Computed values

Within DD-PBE0 on HSE06 geometries, interstitial molybdenum in α-Al2O3 (R-3c) (q = +1, S = 1/2, approximately Ci symmetry) is found to have a net unpaired spin on all aluminum atoms combined of 0.03 electrons, a net unpaired spin on all molybdenum atoms combined of 0.77 electrons and a net unpaired spin on all oxygen atoms combined of 0.20 electrons.
Within r²SCAN on HSE06 geometries, aluminum-site hafnium neighboring aluminum-site calcium in aluminum nitride (AlN) (charge state +1, total spin 1/2, approximate point group C1) is found to have a net unpaired spin on all aluminum atoms combined of -0.01 electrons, a net unpaired spin on all calcium atoms combined of 0.05 electrons, a net unpaired spin on all hafnium atoms combined of 0.00 electrons and a net unpaired spin on all nitrogen atoms combined of 0.96 electrons.
Gallium-site zinc neighboring gallium-site aluminum in monoclinic Ga2O3 (charge +1, spin 1, on the Ga site with 4 O at a mean 1.84 Å and the Ga site with 6 O at a mean 2.00 Å, about C1 symmetry) was studied in DD-PBE0 on HSE06 geometries, where its net unpaired spin on all aluminum atoms combined equals -0.01 electrons, its net unpaired spin on all gallium atoms combined equals -0.04 electrons, its net unpaired spin on all oxygen atoms combined equals 2.04 electrons and its net unpaired spin on all zinc atoms combined equals 0.00 electrons.